GGA-PBEsol predicts that Sr substituting for Ba (7-fold site) in Ba2SnBi2 (Cc) (1 in 12) has a substitution energy of 0.23 eV.

r²SCAN predicts that neutral antisite Pt on the Si sublattice in LaPt$_2$ZnSi (P4/nmm) (30-atom cell, from the pure elements) has a formation energy of 0.67 eV.

PET-OMat-S (machine-learned potential) gives Hf$_2$S (P6$_3$/mmc) a volume of 19.5 Å³ per atom.

GGA-PBEsol predicts that moganite (SiO$_2$) has a mean distance from Si to its 4 nearest neighbours of 1.622 Å.

PBEsol0 gives K$_2$MgZrSeS$_3$ (Pm) (remark: doubtful: it includes the strain energy of another functional's geometry) an energy of mixing from K2MgZrS4 and K2MgZrSe4 in the P2/m structure of 0.992 meV/atom.

HSE predicts that Ti3Ag2Al (P4/mmm) has a calculated band gap of 0.00 eV.

GGA-PBEsol predicts that KZrO$_3$ (C2/m) (remark: doubtful: two programs disagree under PBEsol) has a hole mass (harmonic mean over directions) of 2.693 m_e.

MVS predicts that the (11$\bar{2}$0) surface plane of B$_4$PAs$_2$Sb (R3m) (8.5 Å film) has an ionization potential of 5.32 eV.

MS-PBEl predicts that CaPdGa2Si (C2) has a density of states within about 0.4 eV of the Fermi level of 0.302 states/eV per atom.

HSE predicts that a Ta-on-Cd substitution in tetragonal Cu$_2$CdGeSe$_4$ (1 in 4) has a substitution energy of 1.84 eV.

GGA-PBEsol predicts that a neutral Sc vacancy in ScGe2 (C2/c) (48-atom cell) has a density of states within about 0.4 eV of the Fermi level of 0.441 states/eV per atom.

PBEsol+D3(BJ) gives a sheet of Sn3Ge2S5Se5 (Cm) (1 layer) (remark: doubtful) an ionization potential of 5.75 eV.

r²SCAN gives a neutral Al interstitial in Ba$_2$MgZn$_3$Al$_4$ (P$\bar{4}$m2) (30-atom cell, from the pure elements) a formation energy of 0.20 eV.

r2SCAN+D4+SOC predicts that a neutral Ag vacancy in Rb2AgAsS4 (P-1) (32-atom cell, from the pure elements) (remark: doubtful: it includes the strain energy of another functional's geometry) has a formation energy of 1.31 eV.

HSE12 gives β1-Cu$_3$Al (Fm$\bar{3}$m) a density of states within about 0.4 eV of the Fermi level of 0.213 states/eV per atom.

GGA-PBEsol predicts that Zn substituting for Co (site 3 of 3) in Co3NiSi4 (P4/mmm) (1 in 12) has a density of states within about 0.4 eV of the Fermi level of 0.671 states/eV per atom, a net spin moment of the cell of 0.000 μB and a largest spin moment on one atom of 0.000 μB.

GGA-PBEsol predicts that the (001) surface of Ta10Nb (C2/m) (14.2 Å film) has a density of states within about 0.2 eV of the Fermi level of 1.161 states/eV per atom.

HSE gives CsRbPuO$_2$Br$_4$ (Cm) a calculated band gap of 2.04 eV.

r2SCAN+SOC gives ZrTaC2 (R-3m) a density of states within about 0.4 eV of the Fermi level of 0.246 states/eV per atom.

MACE-MPA-0 (machine-learned potential) gives a neutral missing Zr atom in ZrCoPt$_2$ (P4/mmm) (32-atom cell, from the pure elements) a formation energy of 4.14 eV.

HSE predicts that the (100) surface plane of BaMg$_2$O$_3$ (Immm) (5.3 Å film) has an electron affinity of 1.75 eV.

HSE predicts that the (100) surface plane of Ti$_4$MoN$_4$ (I4/m) (9.9 Å film) has a calculated band gap of 0.00 eV.

r²SCAN gives a S-on-Cl substitution in ordered AgCl$_{0.5}$Br$_{0.5}$ (I$\bar{4}$2d) (1 in 8) a lattice constant a of 5.898 Å, a lattice constant c of 12.86 Å, a mean distance from the doped site to its 4 nearest neighbours of 2.383 Å and a change in volume per atom of -1.935 %.

HSE predicts that Mg$_2$Cd$_3$S$_3$Te$_2$ (Cm) has a calculated widest gap near the Fermi level of 1.027 eV and a calculated gap between filled and empty levels of 1.027 eV.